DFT results

Calculations on cyclo[CCCHCHCH] adsorbed on Mo(110) with rev-vdW-DF2 yield a closest C(ads)–Mo(surf) contact of 2.21 Å, a maximum C–C bond distance in the adsorbate of 1.48 Å and an internal C-H bond length of the adsorbate of 1.09 Å.